elementary step SiH<sub>2</sub>I<sub>2</sub>* → SiH<sub>2</sub>I* + I* on CoSi(100) (Co/Si termination, CH<sub>2</sub>CHCH<sub>2</sub> precoverage 3.4 nm⁻²), 1.17 nm² cell
functional: optB88-vdW//rev-vdW-DF2
remark: the same calculation in rev-vdW-DF2 missed its lab check on clean surfaces' barriers; the layer rearranges into a higher form than its reference, and a lower one may exist; it may split as it lands; the barrier may be too high, as the path starts above the reactants' lowest state
activation barrier from the adsorbed reactant: 0.67 eV

elementary step (CH3)2NNH2* → N(CH3)2* + NH2* over Rh(111) in the presence of 3.0 preadsorbed CH2CHCH2 species per nm², cell cross-section 1.01 nm^2
functional: RPBE//rev-vdW-DF2
remark: the reactant is unbound in this method, so this means little
activation barrier from the adsorbed reactant: 0.52 eV

splitting of surface-bound H<sub>2</sub>O into surface-bound OH and H on the iridium (111) surface already carrying 1.9 cyclopentadienyl ligands per square nanometer, 1.61 nm² cell
functional: r2SCAN+rVV10//rev-vdW-DF2
remark: the same calculation in rev-vdW-DF2 missed its lab check on clean surfaces' barriers; the layer rearranges into a lower form than its reference; the layer has a lower arrangement that the search missed; counts from the reactant's rearranged layer; the top may be too high, as its layer is in a higher form than the reactant's
activation barrier from the adsorbed reactant: 0.79 eV

loss of SiH<sub>3</sub> from adsorbed SiH<sub>3</sub>CH<sub>3</sub>, giving CH<sub>3</sub>* and SiH<sub>3</sub>*, on Si-terminated TaSi<sub>2</sub>(10-12) already carrying 3.9 N(CH<sub>3</sub>)<sub>2</sub> per nm², 1.53 nm² cell
functional: RPBE//rev-vdW-DF2
remark: an adsorbed state may be short-lived; the layer rearranges into a higher form than its reference, and a lower one may exist; only an estimate, as no saddle converged; the reactant is unbound in this method, so this means little
activation barrier from the adsorbed reactant: 3.44 eV

SiHBr<sub>3</sub>* → SiHBr<sub>2</sub>* + Br* on Si-terminated HfSi(210) (b < c < a)
functional: rev-vdW-DF2
remark: this method missed its lab check; the barrier may be too low, as DFT didn't follow the whole path; it probably has a faster way to split
activation barrier from the adsorbed reactant: 0.05 eV
energy of the transition state relative to the gas-phase reactant: -2.01 eV

the reaction MoHCp(CO)3* → MoH(cyclo[CCHCHCHCH])(CO)3* + H* on Mo(110) precovered with 11.4 H per nm², 1.75 nm² cell
functional: r2SCAN+rVV10//rev-vdW-DF2
remark: the same calculation in rev-vdW-DF2 missed its lab check on clean surfaces' barriers; it may split as it lands; the barrier may be far too high, as the path may not begin at the reactant's lowest pose
activation barrier from the adsorbed reactant: 2.00 eV

reaction Si3H8* → SiH3SiH2* + SiH3* on Si-terminated tetragonal MoSi2(112) precovered with 3.6 (Cp) per nm², 1.65 nm² cell
functional: rev-vdW-DF2
remark: this method missed its lab check on clean surfaces' barriers; the barrier may be too high, as the path starts above the reactants' lowest state; the layer rearranges into a higher form than its reference, and a lower one may exist; the search may have missed a lower arrangement of the layer
activation barrier from the adsorbed reactant: 1.65 eV
energy of the transition state relative to the gas-phase reactant: 1.24 eV

Al(CH<sub>3</sub>)<sub>2</sub>Cl* → Al(CH<sub>3</sub>)<sub>2</sub>* + Cl* on Al<sub>3</sub>Ta(110), Al-terminated, 3.6 N(CH<sub>3</sub>)<sub>2</sub> nm⁻² precoverage, 1.4 nm² cell
functional: r2SCAN+rVV10//rev-vdW-DF2
remark: the same calculation in rev-vdW-DF2 missed its lab check on clean surfaces' barriers; the layer rearranges into a higher form than its reference, and a lower one may exist
activation barrier from the adsorbed reactant: 0.70 eV
energy of the transition state relative to the gas-phase reactant: -0.26 eV